{"formula": "NiAs-type IrSn", "case": "monocrystalline, zero surface specularity, mean over crystallographic orientations", "xc": "RPBE + a Boltzmann size-effect model", "remark": "not checked against measurements; its bulk resistivity comes from a calculation that missed its lab check", "ρ_film (5 nm, 295 K) [uOhm cm]": 22.9, "ρ_film (10 nm, 295 K) [uOhm cm]": 17.3, "ρ_film (20 nm, 295 K) [uOhm cm]": 14.3, "ρ_film (50 nm, 295 K) [uOhm cm]": 12.5}
{"formula": "orthorhombic ScRuSi", "sg": "Pnma, No. 62", "case": "monocrystalline with (111) top facet, current flow in the plane of that facet and normal to [1-10], zero surface specularity", "xc": "r2SCAN + a Boltzmann size-effect model", "remark": "not checked against measurements; its bulk resistivity comes from a calculation that missed its lab check", "ρ_film (5 nm, 295 K) [uOhm cm]": 83.4, "ρ_film (10 nm, 295 K) [uOhm cm]": 75.7, "ρ_film (20 nm, 295 K) [uOhm cm]": 72.1}
{"formula": "D8m W5Si3", "case": "monocrystalline, zero surface specularity, mean over crystallographic orientations", "xc": "PBEsol + a Boltzmann size-effect model", "remark": "not checked against measurements; its bulk resistivity comes from a calculation that missed its lab check", "ρ_film (5 nm, 295 K) [uOhm cm]": 64.8, "ρ_film (10 nm, 295 K) [uOhm cm]": 56.9, "ρ_film (20 nm, 295 K) [uOhm cm]": 53.1, "ρ_film (50 nm, 295 K) [uOhm cm]": 51.0}
{"formula": "orthorhombic Ga", "sg": "Cmcm, No. 63", "case": "monocrystalline with (110) top facet, current flow along [001], zero surface specularity", "xc": "r2SCAN + a Boltzmann size-effect model", "remark": "the lattice has imaginary phonons at 295 K in one or more functionals", "ρ_film (5 nm, 295 K) [uOhm cm]": 11.9, "ρ_film (10 nm, 295 K) [uOhm cm]": 9.79, "ρ_film (20 nm, 295 K) [uOhm cm]": 8.69}
{"formula": "hexagonal LiPd", "sg": "P-6m2, No. 187", "case": "monocrystalline with (10-10) top facet, current flow in the plane of that facet and normal to [-12-10], zero surface specularity", "xc": "r2SCAN + a Boltzmann size-effect model", "remark": "not checked against measurements; its bulk resistivity comes from a calculation that missed its lab check", "ρ_film (5 nm, 295 K) [uOhm cm]": 40.7, "ρ_film (10 nm, 295 K) [uOhm cm]": 26.3, "ρ_film (20 nm, 295 K) [uOhm cm]": 18.0}
{"formula": "tetragonal Ta3B2", "sg": "P4/mbm, No. 127", "case": "monocrystalline with (111) top facet, current flow in the plane of that facet and normal to [10-1], zero surface specularity", "xc": "r2SCAN + a Boltzmann size-effect model", "remark": "not checked against measurements; its bulk resistivity comes from a calculation that missed its lab check", "ρ_film (5 nm, 295 K) [uOhm cm]": 28.0, "ρ_film (10 nm, 295 K) [uOhm cm]": 19.6, "ρ_film (20 nm, 295 K) [uOhm cm]": 15.0}
{"formula": "CaF2-type PtGa2", "case": "monocrystalline with (001) top facet, current flow along [110], zero surface specularity", "xc": "r2SCAN + a Boltzmann size-effect model", "remark": "not checked against measurements; its bulk resistivity comes from a calculation that missed its lab check", "ρ_film (5 nm, 295 K) [uOhm cm]": 20.3, "ρ_film (10 nm, 295 K) [uOhm cm]": 15.6, "ρ_film (20 nm, 295 K) [uOhm cm]": 13.0}
{"formula": "S phase (Al2CuMg)", "case": "monocrystalline, zero surface specularity, mean over crystallographic orientations", "xc": "RPBE + a Boltzmann size-effect model", "remark": "not checked against measurements; its bulk resistivity comes from a calculation that missed its lab check", "ρ_film (5 nm, 295 K) [uOhm cm]": 18.8, "ρ_film (10 nm, 295 K) [uOhm cm]": 13.2, "ρ_film (20 nm, 295 K) [uOhm cm]": 10.1, "ρ_film (50 nm, 295 K) [uOhm cm]": 8.04}
{"formula": "MoP", "sg": "P-6m2", "case": "(10-10) top surface, current along [0001], single crystal with fully diffuse surfaces", "xc": "r2SCAN + a Boltzmann size-effect model", "remark": "not checked against measurements; its bulk resistivity comes from a calculation that missed its lab check", "ρ_film (5 nm, 295 K) [uOhm cm]": 15.0, "ρ_film (10 nm, 295 K) [uOhm cm]": 12.0, "ρ_film (20 nm, 295 K) [uOhm cm]": 10.3}
{"formula": "A15 Mo3Si", "case": "monocrystalline with (001) top facet, current flow in the plane of that facet and normal to [100], zero surface specularity", "xc": "r2SCAN + a Boltzmann size-effect model", "remark": "not checked against measurements; its bulk resistivity comes from a calculation that missed its lab check", "ρ_film (5 nm, 295 K) [uOhm cm]": 23.2, "ρ_film (10 nm, 295 K) [uOhm cm]": 18.0, "ρ_film (20 nm, 295 K) [uOhm cm]": 15.3}
{"formula": "Pt5AgSi", "sg": "P4/mmm", "case": "averaged over orientations, single crystal with fully diffuse surfaces", "xc": "r2SCAN + a Boltzmann size-effect model", "remark": "not checked against measurements; its bulk resistivity comes from a calculation that missed its lab check", "ρ_film (5 nm, 295 K) [uOhm cm]": 22.1, "ρ_film (10 nm, 295 K) [uOhm cm]": 17.8, "ρ_film (20 nm, 295 K) [uOhm cm]": 15.5, "ρ_film (50 nm, 295 K) [uOhm cm]": 14.1}
{"formula": "CaF2-type PtAl2", "case": "monocrystalline with (111) top facet, current flow in the plane of that facet and normal to [10-1], zero surface specularity", "xc": "r2SCAN + a Boltzmann size-effect model", "remark": "not checked against measurements; its bulk resistivity comes from a calculation that missed its lab check", "ρ_film (5 nm, 295 K) [uOhm cm]": 15.3, "ρ_film (10 nm, 295 K) [uOhm cm]": 11.0, "ρ_film (20 nm, 295 K) [uOhm cm]": 8.73}
{"formula": "cubic LuGa3", "sg": "Pm-3m, No. 221", "case": "monocrystalline with (111) top facet, current flow in the plane of that facet and normal to [10-1], zero surface specularity", "xc": "r2SCAN + a Boltzmann size-effect model", "remark": "not checked against measurements; its bulk resistivity comes from a calculation that missed its lab check", "ρ_film (5 nm, 295 K) [uOhm cm]": 20.1, "ρ_film (10 nm, 295 K) [uOhm cm]": 16.5, "ρ_film (20 nm, 295 K) [uOhm cm]": 14.5}
{"formula": "hexagonal LuPdAl", "sg": "P-62m, No. 189", "case": "monocrystalline with (0001) top facet, current flow along [11-20], zero surface specularity", "xc": "PBEsol + a Boltzmann size-effect model", "remark": "not checked against measurements; its bulk resistivity comes from a calculation that missed its lab check; the lattice has imaginary phonons at 295 K in one or more functionals", "ρ_film (5 nm, 295 K) [uOhm cm]": 50.5, "ρ_film (10 nm, 295 K) [uOhm cm]": 45.1, "ρ_film (20 nm, 295 K) [uOhm cm]": 41.9}
{"formula": "orthorhombic TaPd2", "sg": "Immm, No. 71", "case": "monocrystalline with (010) top facet, current flow in the plane of that facet and normal to [100], zero surface specularity", "xc": "r2SCAN + a Boltzmann size-effect model", "remark": "not checked against measurements; its bulk resistivity comes from a calculation that missed its lab check", "ρ_film (5 nm, 295 K) [uOhm cm]": 59.2, "ρ_film (10 nm, 295 K) [uOhm cm]": 45.4, "ρ_film (20 nm, 295 K) [uOhm cm]": 37.5}
{"formula": "delta-Pd2Al3", "case": "monocrystalline with (10-10) top facet, current flow along [-12-10], zero surface specularity", "xc": "r2SCAN + a Boltzmann size-effect model", "remark": "not checked against measurements; its bulk resistivity comes from a calculation that missed its lab check", "ρ_film (5 nm, 295 K) [uOhm cm]": 18.6, "ρ_film (10 nm, 295 K) [uOhm cm]": 12.6, "ρ_film (20 nm, 295 K) [uOhm cm]": 9.15}
{"formula": "tetragonal MgAl2", "sg": "I41/amd, No. 141", "case": "monocrystalline with (111) top facet, current flow along [1-10], zero surface specularity", "xc": "r2SCAN + a Boltzmann size-effect model", "remark": "not checked against measurements; its bulk resistivity comes from a calculation that missed its lab check", "ρ_film (5 nm, 295 K) [uOhm cm]": 13.2, "ρ_film (10 nm, 295 K) [uOhm cm]": 9.43, "ρ_film (20 nm, 295 K) [uOhm cm]": 7.36}
{"formula": "L12 Cu3Au", "case": "monocrystalline with (001) top facet, current flow in the plane of that facet and normal to [100], zero surface specularity", "xc": "r2SCAN + a Boltzmann size-effect model", "remark": "not checked against measurements; its bulk resistivity comes from a calculation that missed its lab check", "ρ_film (5 nm, 295 K) [uOhm cm]": 9.14, "ρ_film (10 nm, 295 K) [uOhm cm]": 6.66, "ρ_film (20 nm, 295 K) [uOhm cm]": 5.05}
{"formula": "L11 PtCu", "case": "monocrystalline with (10-11) top facet, current flow along [-12-10], zero surface specularity", "xc": "r2SCAN + a Boltzmann size-effect model", "remark": "not checked against measurements; its bulk resistivity comes from a calculation that missed its lab check", "ρ_film (5 nm, 295 K) [uOhm cm]": 7.77, "ρ_film (10 nm, 295 K) [uOhm cm]": 5.72, "ρ_film (20 nm, 295 K) [uOhm cm]": 4.46}
{"formula": "hexagonal SrPd5", "sg": "P6/mmm, No. 191", "case": "monocrystalline, zero surface specularity, mean over crystallographic orientations", "xc": "RPBE + a Boltzmann size-effect model", "remark": "not checked against measurements; its bulk resistivity comes from a calculation that missed its lab check", "ρ_film (5 nm, 295 K) [uOhm cm]": 34.5, "ρ_film (10 nm, 295 K) [uOhm cm]": 28.3, "ρ_film (20 nm, 295 K) [uOhm cm]": 25.1, "ρ_film (50 nm, 295 K) [uOhm cm]": 23.2}
{"formula": "cubic Laves phase HfMo2", "case": "monocrystalline with (001) top facet, current flow in the plane of that facet and normal to [110], zero surface specularity", "xc": "r2SCAN + a Boltzmann size-effect model", "remark": "not checked against measurements; its bulk resistivity comes from a calculation that missed its lab check", "ρ_film (5 nm, 295 K) [uOhm cm]": 22.9, "ρ_film (10 nm, 295 K) [uOhm cm]": 17.9, "ρ_film (20 nm, 295 K) [uOhm cm]": 14.9}
{"formula": "cubic LiPt7", "sg": "Fm-3m, No. 225", "case": "monocrystalline with (110) top facet, current flow in the plane of that facet and normal to [1-10], zero surface specularity", "xc": "r2SCAN + a Boltzmann size-effect model", "remark": "not checked against measurements; its bulk resistivity comes from a calculation that missed its lab check", "ρ_film (5 nm, 295 K) [uOhm cm]": 18.8, "ρ_film (10 nm, 295 K) [uOhm cm]": 14.8, "ρ_film (20 nm, 295 K) [uOhm cm]": 12.8}
{"formula": "MnP-type NiSi", "case": "monocrystalline with (110) top facet, current flow in the plane of that facet and normal to [001], zero surface specularity", "xc": "r2SCAN + a Boltzmann size-effect model", "remark": "not checked against measurements; its bulk resistivity comes from a calculation that missed its lab check", "ρ_film (5 nm, 295 K) [uOhm cm]": 20.5, "ρ_film (10 nm, 295 K) [uOhm cm]": 14.7, "ρ_film (20 nm, 295 K) [uOhm cm]": 11.6}
{"formula": "hexagonal NiSb", "case": "monocrystalline with (10-11) top facet, current flow in the plane of that facet and normal to [-12-10], zero surface specularity", "xc": "r2SCAN + a Boltzmann size-effect model", "remark": "not checked against measurements; its bulk resistivity comes from a calculation that missed its lab check", "ρ_film (5 nm, 295 K) [uOhm cm]": 17.9, "ρ_film (10 nm, 295 K) [uOhm cm]": 13.3, "ρ_film (20 nm, 295 K) [uOhm cm]": 10.9}
{"formula": "T1-Mo5Si3", "case": "monocrystalline, zero surface specularity, mean over crystallographic orientations", "xc": "PBEsol + a Boltzmann size-effect model", "remark": "not checked against measurements; its bulk resistivity comes from a calculation that missed its lab check", "ρ_film (5 nm, 295 K) [uOhm cm]": 59.3, "ρ_film (10 nm, 295 K) [uOhm cm]": 51.2, "ρ_film (20 nm, 295 K) [uOhm cm]": 47.3, "ρ_film (50 nm, 295 K) [uOhm cm]": 45.2}
{"formula": "tetragonal SnP", "case": "monocrystalline with (100) top facet, current flow along [010], zero surface specularity", "xc": "r2SCAN + a Boltzmann size-effect model", "remark": "not checked against measurements; its bulk resistivity comes from a calculation that missed its lab check", "ρ_film (5 nm, 295 K) [uOhm cm]": 20.8, "ρ_film (10 nm, 295 K) [uOhm cm]": 13.4, "ρ_film (20 nm, 295 K) [uOhm cm]": 9.49}
{"formula": "CrB-type CaSi", "sg": "Cmcm", "case": "(101) top surface, current in that plane and perpendicular to [10-1], single crystal with fully diffuse surfaces", "xc": "r2SCAN + a Boltzmann size-effect model", "remark": "not checked against measurements; its bulk resistivity comes from a calculation that missed its lab check", "ρ_film (5 nm, 295 K) [uOhm cm]": 133, "ρ_film (10 nm, 295 K) [uOhm cm]": 99.5, "ρ_film (20 nm, 295 K) [uOhm cm]": 81.6}
{"formula": "LaPt", "sg": "Cmcm", "case": "(010) top surface, current along [100], single crystal with fully diffuse surfaces", "xc": "r2SCAN + a Boltzmann size-effect model", "remark": "not checked against measurements; its bulk resistivity comes from a calculation that missed its lab check", "ρ_film (5 nm, 295 K) [uOhm cm]": 26.5, "ρ_film (10 nm, 295 K) [uOhm cm]": 22.9, "ρ_film (20 nm, 295 K) [uOhm cm]": 21.0}
{"formula": "A15 Mo3Al", "sg": "Pm-3n", "case": "averaged over orientations, single crystal with fully diffuse surfaces", "xc": "r2SCAN + a Boltzmann size-effect model", "remark": "not checked against measurements; its bulk resistivity comes from a calculation that missed its lab check", "ρ_film (5 nm, 295 K) [uOhm cm]": 35.2, "ρ_film (10 nm, 295 K) [uOhm cm]": 28.1, "ρ_film (20 nm, 295 K) [uOhm cm]": 24.4, "ρ_film (50 nm, 295 K) [uOhm cm]": 22.4}
{"formula": "YNi4B", "sg": "P6/mmm", "case": "(10-10) top surface, current in that plane and perpendicular to [-12-10], single crystal with fully diffuse surfaces", "xc": "r2SCAN + a Boltzmann size-effect model", "remark": "not checked against measurements; its bulk resistivity comes from a calculation that missed its lab check", "ρ_film (5 nm, 295 K) [uOhm cm]": 13.9, "ρ_film (10 nm, 295 K) [uOhm cm]": 11.8, "ρ_film (20 nm, 295 K) [uOhm cm]": 10.8}
{"formula": "OsSi", "sg": "Pm-3m", "case": "(001) top surface, current in that plane and perpendicular to [100], single crystal with fully diffuse surfaces", "xc": "r2SCAN + a Boltzmann size-effect model", "remark": "not checked against measurements; its bulk resistivity comes from a calculation that missed its lab check", "ρ_film (5 nm, 295 K) [uOhm cm]": 13.2, "ρ_film (10 nm, 295 K) [uOhm cm]": 9.21, "ρ_film (20 nm, 295 K) [uOhm cm]": 6.96}
{"formula": "Cu3Sn", "sg": "P63/mmc", "case": "averaged over orientations, single crystal with fully diffuse surfaces", "xc": "r2SCAN + a Boltzmann size-effect model", "remark": "not checked against measurements; its bulk resistivity comes from a calculation that missed its lab check", "ρ_film (5 nm, 295 K) [uOhm cm]": 16.3, "ρ_film (10 nm, 295 K) [uOhm cm]": 11.9, "ρ_film (20 nm, 295 K) [uOhm cm]": 9.51, "ρ_film (50 nm, 295 K) [uOhm cm]": 8.03}